At the r2SCAN+rVV10 level, Ba2Ge4Te3Se7 (space group F-43m) shows a computed bandgap energy of 1.17 eV. At the r²SCAN level, spinel MnCr2S4 shows a bulk modulus B of 88 GPa. According to revTPSS, ZrRuTe (space group F-43m) has a computed bandgap energy of 1.17 eV. According to r²SCAN, NaGdTaNbO7 (space group Imma) has a formation energy of -3.09 eV/atom. According to r²SCAN, GaAl3O6 (space group R3) has a D_calc of 4.67 g/cm^3, a signed distance to the hull of all other phases (positive above) of 10 meV atom⁻¹ and an E_coh of 6.05 eV/atom. At the r2SCAN+U level, CsCuO (space group Cmcm) shows a modulus of rigidity (G) of 7.5 GPa and an E of 20.3 GPa. At the r²SCAN level, Zn4Sn3O10 (space group C2/m) shows a D_calc of 6.23 g/cm^3, a signed distance to the hull of all other phases (positive above) of 61 meV atom⁻¹ and an E_coh of 4.29 eV/atom. At the r2SCAN+rVV10 level, La2CuSbSe4S (space group Pnma) shows a modulus of rigidity (G) of 24 GPa and an E of 65 GPa. According to r²SCAN, La3ZnN2 (space group P6_3/mmc) has a formation energy of -1.04 eV/atom. According to r²SCAN, NbNCl (space group Pmmn) has a lowest principal plasma energy of 0.16 eV, an intermediate-to-maximum principal plasma frequency ratio of 0.36, a solar absorption efficiency of a flat surface of 60 %, a visible light transmittance of a film 10 nm thick of 83 %, a plasmonic FOM (−Re ε/Im ε) at 633 nm of 0.00 and a R at 633 nm of 45 %. According to r²SCAN, CsTi4Ge2Si2Te4 (space group Cmm2) has a net magnetic moment μ of 0.00 μB per atom. At the r²SCAN level, Mg2Zr5O12 (space group P1) shows a D_calc of 5.27 g/cm^3 and an E_coh of 7.01 eV/atom.